With PBEsol, we obtain for a neutral Sn monovacancy in Li$_{4}$Au$_{2}$SiSn [R3m, no. 160] (32-atom cell) a DOS within ~0.4 eV of E$_{F}$ of 0.271 states/eV per atom.

Calculations on CoNiAl$_{2}$ intermetallic [P4/mmm, no. 123] with PBEsol yield a DOS within ~0.4 eV of E$_{F}$ of 0.548 states/eV per atom.

With PBE, we obtain for a neutral Al monovacancy in CoAl intermetallic [P4/mmm, no. 123] (under -0.5% of biaxial strain in the (001) plane, 32-atom cell) (remark: doubtful: the average over energy may be far from the value at the Fermi level itself, and can even change the other way) a DOS within ~0.4 eV of E$_{F}$ of 0.427 states/eV per atom.

Calculations on Al substituting for Si in molybdenum cobalt silicide (MoCoSi) [F$\bar{4}$3m, no. 216] (25% Al) with LAK (remark: doubtful: the average over energy may be far from the value at the Fermi level itself, and can even change the other way) yield a DOS within ~0.4 eV of E$_{F}$ of 0.692 states/eV per atom and a near-E$_{F}$ spin polarization of 78.61 %.

Calculations on a neutral Ni self-interstitial in melonite (NiTe$_{2}$) (27-atom cell) with revPBE yield a DOS within ~0.4 eV of E$_{F}$ of 0.560 states/eV per atom.

Calculations on Cr substituting for Fe in V$_{2}$MnFe intermetallic [P4/mmm, no. 123] (12.5% Cr) with PBE yield a DOS within ~0.4 eV of E$_{F}$ of 0.829 states/eV per atom, a near-E$_{F}$ spin polarization of 26.81 %, a total magnetization of the cell of 3.374 μ_B and a maximum site-projected spin moment of 0.812 μ_B.

With r²SCAN, we obtain for In substituting for Ge (next to 6 Se) in GeSSe [P-3m1] (12.5% In) a DOS within ~0.4 eV of E$_{F}$ of 0.193 states/eV per atom.

With PBE, we obtain for barium cadmium indium antimonide (Ba$_{3}$CdInSb$_{4}$) [Cm, no. 8] a DOS within ~0.4 eV of E$_{F}$ of 0.247 states/eV per atom.